{"formula": "Li5MgSi2", "sg": "P-4m2, No. 115", "xc": "DFT-PBEsol", "ρph(300 K) along the most conductive axis [uOhm cm]": 15.23, "ρ_max/ρ_min over crystal directions": 1.00, "phonon-limited electrical resistivity at 77 K from the Ziman formula [uOhm cm]": 1.50, "temperature coefficient of resistivity (TCR) due to electron-phonon scattering at room temperature [% per K]": 0.411, "electron momentum relaxation time at room temperature (Drude model) [fs]": 16.4, "DFT-PBEsol intraband plasma frequency [eV]": 4.43}
{"formula": "Cs3AgAuI5", "sg": "Pnma, No. 62", "xc": "r2SCAN+rVV10", "mean atomic volume [Å³/atom]": 43.6}
{"formula": "Pd2Hg", "sg": "I41/amd, No. 141", "xc": "r2SCAN+rVV10", "heat of formation [eV atom⁻¹]": -0.21}
{"formula": "LaPtPb", "sg": "P-62m", "xc": "DFT-r2SCAN", "net spin moment [μB/atom]": 0.00}
{"formula": "Ca2PbO4", "sg": "Pbam, No. 55", "xc": "DFT-r2SCAN", "heat of formation [eV atom⁻¹]": -2.36}
{"formula": "ZnBe4S5", "sg": "Imm2, No. 44", "case": "temperature: 300, bands: hse06, carriers: holes, doping: 19", "xc": "derived from HSE06 and from r2SCAN's bands fitted to HSE06's (with spin-orbit coupling)", "computed Eg^SOC [eV]": 3.83}
{"formula": "Sn2TeCl2", "sg": "P-3m1, No. 164", "xc": "r2SCAN+rVV10", "heat of formation [eV atom⁻¹]": -0.76}
{"formula": "SrZnAsP", "sg": "Imm2", "xc": "r2SCAN+rVV10", "E_compound − E_competing phases [meV atom⁻¹]": 27}
{"formula": "double perovskite Cs2AgAsCl6", "xc": "DFT-r2SCAN", "electron effective mass for density of states calculations [mₑ]": 0.89, "lightest principal electron mass [mₑ]": 0.36, "m*e along the heaviest axis [mₑ]": 0.36, "CB to CB+1 separation ΔE at the CBM k-point [eV]": 2.20, "hole density-of-states effective mass [mₑ]": 1.19, "lowest hole effective mass in any crystal direction [mₑ]": 0.45}
{"formula": "Al3PS3", "sg": "Pm, No. 6", "xc": "optB86b-vdW", "ρ_calc [g/cc]": 2.32, "E_compound − E_competing phases [meV atom⁻¹]": 43}
{"formula": "rhombohedral Cr2S3", "expt.": "density 3.77 g/cm³ (rhombohedral); Cr2S3 (phase not stated): cohesive energy 4.05 eV per atom (heats of formation)", "xc": "r2SCAN+rVV10", "ρ_calc [g/cc]": 3.93, "cohesive energy of the solid [eV atom⁻¹]": 4.40}
{"formula": "KTh2V3O12", "sg": "Fddd", "xc": "DFT-r2SCAN", "computed bandgap [eV]": 3.42}